Simulation summary

We ran HSE06 on Pd-site Ni (site 1 of 2) in InPd₂ (Pnma, orthorhombic) (1 in 16) and found that its density of states within about 0.4 eV of the Fermi level is 0.319 states/eV per atom. When Ir-site Ru (site 1 of 2) in Ir₂Si (Pnma, orthorhombic) (1 in 16) is calculated with HSE06, the density of states within about 0.4 eV of the Fermi level is 0.295 states/eV per atom.